First-principles data

With HSEsol, we obtain for the (110) surface of Ni3Sn2Sb [Cmcm] (11.8 Å film) a WF of 4.71 eV.

Calculations on the (010) facet of orthorhombic GaO (gallium(II) oxide) [Immm, orthorhombic] (4.0-Å-thick slab) with GGA-PBEsol yield a specific surface energy of 0.46 J/m^2.